## cubic perovskite cesium cadmium fluoride in #221
r²SCAN results
r2SCAN high-frequency relative permittivity: 2.53

## Mg2Nb11Ga39O4 in #65
r²SCAN results
V/N: 15.4 Å3/atom

## ScRu2B2 in Fddd, (011) surface
r²SCAN results
surface energy γ: 2.10 J m⁻²

## CsCu3O2 in #164
r2SCAN+rVV10 results
formation energy from the elements: -0.81 eV atom⁻¹

## half-Heusler TiPtSn
HSE06 results
calculated smallest direct band-gap energy E_g,dir: 2.21 eV

## MgBe4Te5 in #36
r2SCAN+rVV10 results
bulk elastic modulus: 55 GPa

## MgZnSi2N4(110) surface in #7
r²SCAN results
surface energy γ: 2.15 J m⁻²

## Cs2RbAl2AsSe3 in #62
r2SCAN+rVV10 results
shear modulus: 12 GPa
Young's modulus E: 31 GPa

## ordered Cs0.5Li0.5Sn in #227
r2SCAN+rVV10 results
surface energy weighted by Wulff facet area fractions: 0.36 J m⁻²
flatness of the minimum-surface-energy crystal shape: 1
elongation of the Wulff shape: 1
Wadell sphericity of the Wulff polyhedron: 0.93
nanoparticle formation energy (size 5 nm): -0.263 eV atom⁻¹

## Pb4La2O11 in #14
r²SCAN results
V/N: 14.4 Å3/atom

## Ta6PdSn in Pmma, (001) surface
r²SCAN results
work function: 4.61 eV

## Mg3As2 in I-42d
DD-r2SCANH with spin-orbit coupling results
calculated electronic band gap: 2.33 eV
experiment: Mg3As2 (cubic, Ia-3): band gap 2.6 eV

## HfSi2O6(110) surface in #15
r²SCAN results
IP: 7.21 eV

## ZnGa5TiN7 in #1
r²SCAN results
density: 5.75 g/cc
decomposition energy (negative if stable): 34 meV/atom
cohesive energy: 4.58 eV atom⁻¹

## Sc9ThN10 in #83
r²SCAN results
shear modulus: 139 GPa
Young's modulus E: 338 GPa

## pyrite-type gold diantimonide
r²SCAN results
density: 9.58 g/cc
decomposition energy (negative if stable): -48 meV/atom
cohesive energy: 2.90 eV atom⁻¹
electronic density of states at the Fermi level N(E_F): 0.42 per eV per atom
experiment: density 9.98 g/cm³ (aurostibite, pyrite type, synthetic material)

## K4NaIn2SbTe4S4 in #111
r2SCAN+rVV10 results
magnetization M: 0.00 μ_B/atom

## FeCoBe2 in I4/mmm, (111) surface
r²SCAN results
surface energy γ: 2.55 J m⁻²

## α-titanium(20-23) surface in #194
r²SCAN results
work function: 3.69 eV
experiment: Ti (P63/mmc): work function 4.33 eV (approximate)

## Ga2SiS2 in #164
r2SCAN+D4 results
density: 3.58 g/cc
decomposition energy (negative if stable): 23 meV/atom

## Hf5NbC6 in P3112
r²SCAN results
magnetization M: 0.00 μ_B/atom

## lanthanum gallium garnet in #1
r²SCAN results
formation energy from the elements: -2.65 eV atom⁻¹

## TaMo2Ga in #129
GGA-PBEsol results
density: 11.70 g/cc
decomposition energy (negative if stable): 146 meV/atom
electronic density of states at the Fermi level N(E_F): 1.05 per eV per atom

## Ca2VO3 in #164
HSE06 results
formation energy from the elements: -2.81 eV atom⁻¹